At the DFT-r2SCAN level, calcium gallate (Pna2$_{1}$) shows a ΔE$_{f}$ of -2.46 eV/atom.
According to r2SCAN+rVV10, Al$_{2}$Mg$_{15}$Ba$_{2}$ (C2/m) has a ΔE$_{f}$ of -0.09 eV/atom.
According to DFT-r2SCAN, W$_{3}$TiB$_{4}$ (Amm2) has a ΔE$_{f}$ of -0.61 eV/atom.
According to DFT-r2SCAN, Hf$_{4}$N (C2/m) has a ΔE$_{f}$ of -0.85 eV/atom.
According to r2SCAN+rVV10, AcAs (Fm$\bar{3}$m) has a ΔE$_{f}$ of -1.78 eV/atom.
According to r2SCAN+U, PdFe$_{15}$Rb$_{16}$F$_{48}$ (Fmmm) has a ΔE$_{f}$ of -2.75 eV/atom.
At the DFT-r2SCAN level, Pt2ZnAl (I4/mmm) (no spin) shows a ΔE$_{f}$ of -0.85 eV/atom.
According to DFT-PBEsol, Ga2BiSb (I-42d) has a ΔE$_{f}$ of -0.03 eV/atom.
At the DFT-r2SCAN level, YSrLiS$_{3}$ (Pnma) shows a ΔE$_{f}$ of -2.22 eV/atom.
According to DFT-r2SCAN, Li16Tl15Zn16AuS32 (P1) has a ΔE$_{f}$ of -0.92 eV/atom.
At the r2SCAN+rVV10 level, zinc-blende copper(I) bromide shows a ΔE$_{f}$ of -0.30 eV/atom. When it is measured, the formation enthalpy is -104.6 kJ/mol, or -0.5421 eV/atom (sphalerite).
At the r2SCAN+rVV10 level, TaSn$_{4}$Hg$_{3}$Ag$_{8}$Se$_{16}$ (P1) shows a ΔE$_{f}$ of -0.26 eV/atom.
According to rev-vdW-DF2, zirconium pentatelluride (Cmcm) has a ΔE$_{f}$ of -0.48 eV/atom.
At the r2SCAN+rVV10 level, ZnCa$_{4}$O$_{5}$ (I4) shows a ΔE$_{f}$ of -2.90 eV/atom.
According to r2SCAN+rVV10, Hf$_{3}$Si (P4$_{2}$/n) has a ΔE$_{f}$ of -0.56 eV/atom.
At the DFT-r2SCAN level, Cu2MgSnSe4 (I-4) shows a ΔE$_{f}$ of -0.62 eV/atom.